First-principles data

compound  symmetry  method  result
Ni3C  R-3c  DFT-r2SCAN  real relative permittivity (n² − k²) at 633 nm -3.2; imaginary part of the relative permittivity at 633 nm 17
K2Rh2SnO6  C2/m  DFT-r2SCAN  m_e* at 19° from a 1.6 mₑ; electron effective mass along the b axis 1.9 mₑ; electron effective mass at 19° from c* 7.6 mₑ